gaseous PFCl, name: chlorofluorophosphorus | binary-encounter-Bethe (BEB) theory on G0W0 levels//ωB97X-D3(BJ) (remark: this method missed its lab check) | peak electron-impact total ionization cross section (TICS) 7.57 Å²
gaseous BiH3, name: bismuth trihydride | binary-encounter-Bethe (BEB) theory on Hartree-Fock orbitals with an ωB97M-V threshold (remark: this method missed its lab check) | peak electron-impact total ionization cross section (TICS) 6.34 Å²
gaseous ZrHCl2, name: dichlorohydridozirconium | binary-encounter-Bethe (BEB) theory on G0W0 levels//ωB97X-D3(BJ) (remark: not checked against measurements) | peak electron-impact total ionization cross section (TICS) 12.2 Å² | electron impact energy at maximum σ_ion 66 eV
gaseous C2H3, name: vinyl radical | binary-encounter-Bethe (BEB) theory on G0W0 levels//ωB97X-D3(BJ) (remark: this method missed its lab check) | peak electron-impact total ionization cross section (TICS) 5.19 Å²
gaseous InFCl2, name: dichlorofluoroindium | binary-encounter-Bethe (BEB) theory on G0W0 levels//ωB97X-D3(BJ) (remark: this method missed its lab check) | peak electron-impact total ionization cross section (TICS) 11.2 Å²
gaseous ZrCl2(NEtMe), name: dichloro(ethylmethylamido)zirconium | binary-encounter-Bethe (BEB) theory on G0W0 levels//ωB97X-D3(BJ) (remark: not checked against measurements) | peak electron-impact total ionization cross section (TICS) 23.1 Å² | electron impact energy at maximum σ_ion 70 eV
gaseous TaF4(NHtBu), name: (tert-butylamido)tetrafluorotantalum | binary-encounter-Bethe (BEB) theory on G0W0 levels//ωB97X-D3(BJ) (remark: not checked against measurements) | peak electron-impact total ionization cross section (TICS) 21.5 Å² | electron impact energy at maximum σ_ion 91 eV
gaseous La(OH)(OiPr)2, name: hydroxodiisopropoxolanthanum | binary-encounter-Bethe (BEB) theory on G0W0 levels//ωB97X-D3(BJ) (remark: not checked against measurements) | peak electron-impact total ionization cross section (TICS) 30.1 Å² | electron impact energy at maximum σ_ion 76 eV
gaseous SnMe2F, name: fluorodimethyltin | binary-encounter-Bethe (BEB) theory on G0W0 levels//ωB97X-D3(BJ) (remark: this method missed its lab check) | peak electron-impact total ionization cross section (TICS) 11.5 Å²
gaseous AlMe(vinyl), name: methyl(vinyl)aluminium | binary-encounter-Bethe (BEB) theory on G0W0 levels//ωB97X-D3(BJ) (remark: this method missed its lab check) | peak electron-impact total ionization cross section (TICS) 12.3 Å²
gaseous HI, name: hydrogen iodide | binary-encounter-Bethe (BEB) theory on G0W0 levels//ωB97X-D3(BJ) (remark: this method missed its lab check) | peak electron-impact total ionization cross section (TICS) 5.94 Å²